At the ωB97M-V//ωB97X-D3(BJ) level, gaseous Ru(vtms)(CO)4 (name: tetracarbonyl(vinyltrimethylsilane)ruthenium) shows a C 2p contribution to the orbital occupied by the extra electron at the optimized anion geometry of 45 %, an O 2p contribution to the orbital occupied by the extra electron at the optimized anion geometry of 22 %, a Ru 4d contribution to the orbital occupied by the extra electron at the optimized anion geometry of 17 %, a C 2s contribution to the orbital occupied by the extra electron at the optimized anion geometry of 10 %, a proportion of the added electron's orbital lying outside the occupied shells of the free atoms at the optimized anion geometry of 5 % and an rms radius of the added electron's orbital at the anion equilibrium geometry of 2.0 Å.